HgTaO3 (Pm-3m), neutral O vacancy, 40-atom cell by vdW-DF2 → density of states within about 0.4 eV of the Fermi level 0.269 states/eV per atom